Simulation summary

GGA-PBE predicts that the (110) surface of HfSnS4 in I41/a (4.4 Å film) has an IP of 5.95 eV.